DFT results

Q: What does HSE06+BSE give for cubic Ca2ScNbO6 (Fm-3m)?
A: The ground-state direct-exciton binding energy is 0.485 eV and the refractive index at 589 nm including excitonic effects is 2.274.

Q: What does GFN1-xTB (tight binding) give for Pb3HgTe4 (Cmmm)?
A: The volume per atom is 29.5 Å3/atom.

Task: estimate the r²SCAN+D3(BJ)-ATM result for hexagonal BaSn3O4 (P-62c).
Answer: formation enthalpy -1.89 eV atom⁻¹

Q: What does DFT-LDA give for B19 AuCd?
A: The electronic density of states near the Fermi level (within about 0.4 eV) is 0.287 states/eV per atom.

Q: What does r²SCAN+D3(BJ) give for Ba2SrCaTa2O9 (P-3m1)?
A: The conduction-band effective mass is 0.66 m₀.

Q: What does r2SCAN meta-GGA give for tetragonal AgHg2InSe4 (I-42m) (remark: without LO-TO splitting)?
A: The ω_max(Γ) is 200 cm^-1.

Q: What does SevenNet-l3i5 (machine-learned potential) give for orthorhombic Pd5Hf (Cmmm)?
A: The volume per atom is 16.0 Å3/atom.

Q: What does HSE06 hybrid DFT give for trigonal Ca2MnI6 (P-31m)?
A: The net magnetization is 0.56 μ_B/atom.

Task: estimate the DFT (PBEsol) result for Co3Ge (Pm-3m).
Answer: net magnetization 0.68 μ_B/atom

Q: What does r2SCAN meta-GGA give for orthorhombic Mg3Rh2Cu (Cmmm)?
A: The volume per atom is 14.8 Å3/atom.

Experimentally, Zn2SiO4 (rhombohedral, R-3) at ambient pressure has a size of the birefringence of 0.02. Experimentally, Zn2SiO4 (willemite, R-3) at ambient pressure has a refractive index of 1.691 (at 589 nm).
Q: What does r²SCAN+D3(BJ)-ATM give for Zn2SiO4 phase II (at 3 GPa)?
A: The lowest optical phonon frequency at Γ (imaginary shown as negative) is 95.84 cm^-1, the average ε∞ is 3.212, the directionally averaged long-wavelength refractive index is 1.792 and the extraordinary minus ordinary refractive index is -0.021.

Task: estimate the DFT (PBEsol) result for orthorhombic MoPt3 (Pmmm).
Answer: lowest optical phonon frequency at Γ (imaginary shown as negative) 89.34 cm^-1

Task: estimate the rVV10 result for trigonal HfSnO (P3m1).
Answer: cell parameter a 3.390 Å, length of lattice vector c 6.421 Å, density 8.141 g/cc and average nearest-neighbor distance ⟨dNN⟩ 2.456 Å

Task: estimate the r2SCAN meta-GGA result for scheelite-type BaMoO4 (I41/a).
Answer: lowest optical phonon frequency at Γ (imaginary shown as negative) 77.16 cm^-1, average ε∞ 3.376, directionally averaged long-wavelength refractive index 1.837 and extraordinary minus ordinary refractive index -0.006

In the lab, Al2O3 (corundum, R-3c) shows a refractive index of 1.76 (average value). In the lab, Al2O3 (phase not stated) shows an electronic permittivity of 3.1 (square of refractive index) and a size of the birefringence of 0.008.
Task: estimate the r2SCAN meta-GGA result for rhombohedral Al2O3 (R-3).
Answer: lowest optical phonon frequency at Γ (imaginary shown as negative) 282.6 cm^-1, average ε∞ 2.964, directionally averaged long-wavelength refractive index 1.722 and extraordinary minus ordinary refractive index -0.037

Q: What does HSE06 hybrid DFT give for tetragonal Ti2Pt (I4/mmm)?
A: The θD from elastic constants is 368.0 K.

Q: What does LAK give for cubic TaRuCoZn (F-43m)?
A: The volume per atom is 14.2 Å3/atom.

Task: estimate the DFT (PBEsol) result for trigonal NaYS2 (P-3m1).
Answer: formation enthalpy -1.85 eV atom⁻¹

Q: What does HSEsol give for orthorhombic VPd2Cd (Cmmm)?
A: The theoretical bandgap energy is 0.00 eV.

Task: estimate the HSE06 hybrid DFT result for Ba2TiSnS6 (R-3).
Answer: volume per atom 23.6 Å3/atom

Q: What does HSE06 hybrid DFT give for tetragonal AlNb2GaSb2 (P-4m2)?
A: The theoretical bandgap energy is 0.00 eV.

Task: estimate the DFT (PBEsol) result for monoclinic PbGeSTe (Cm).
Answer: formation enthalpy -0.29 eV atom⁻¹

Q: What does DFT (PBEsol) give for tetragonal Hf3Fe2Ni (P4/mmm) (+1% uniaxial strain along [100]) (remark: without LO-TO splitting)?
A: The ω_max(Γ) is 223 cm^-1.

Q: What does r2SCAN meta-GGA give for trigonal Cs6OTe2 (P-3m1)?
A: The cell parameter a is 8.226 Å, the length of lattice vector c is 6.607 Å, the density is 4.583 g/cc, the average nearest-neighbor distance ⟨dNN⟩ is 3.100 Å and the average distance between each Cs atom and its closest neighbour is 2.865 Å.

Task: estimate the vdW-DF3-opt2 result for trigonal SrCa2F6 (P-31m) (remark: without LO-TO splitting).
Answer: ω_max(Γ) 389 cm^-1

Q: What does PET-MAD-S 1.6+D3(BJ) (machine-learned potential) give for monoclinic Fr3HBrCl (C2/m)?
A: The arithmetic mean of the Voigt and Reuss shear moduli is 5.38 GPa, the Hill Young's modulus EH is 14.09 GPa, the maximum phonon frequency at Γ (simulation cell) is 493.0 cm^-1, the energy relative to the composition-weighted average of Fr3HCl2 and Fr3HBr2 in their P-3m1 forms is 2.774 meV/atom, the Poisson's ratio (Voigt–Reuss–Hill average) is 0.310 and the longitudinal wave velocity of the polycrystalline aggregate is 1.904 km s⁻¹.

Q: What does TM give for tetragonal CaOs2Al3 (P4/mmm)?
A: The electronic density of states near the Fermi level (within about 0.2 eV) is 0.694 states/eV per atom.

Q: What does r2SCAN meta-GGA give for cubic AgSnBi (F-43m)?
A: The electronic density of states near the Fermi level (within about 0.2 eV) is 0.324 states/eV per atom, the mean Fermi speed is 5.952 10⁵ m/s, the second-order elastic constant C11 is 77.47 GPa, the second-order elastic constant C12 is 51.16 GPa and the second-order elastic constant C44 is -4.96 GPa.

Q: What does r2SCAN meta-GGA give for Cs2RbK3At6 (Cm)?
A: The theoretical bandgap energy is 3.58 eV.

Task: estimate the MS2 result for YNiAuZn (R3m) (on the lattice of YNiCuZn).
Answer: electronic density of states near the Fermi level (within about 0.2 eV) 0.530 states/eV per atom and mean Fermi speed 5.437 10⁵ m/s

Q: What does EAM (force field) give for monoclinic CoCu5 (C2/m)?
A: The maximum phonon frequency at Γ (simulation cell) is 286.8 cm^-1.

Task: estimate the r2SCAN meta-GGA result for tetragonal HfW2VC4 (P4/mmm).
Answer: formation enthalpy -0.31 eV atom⁻¹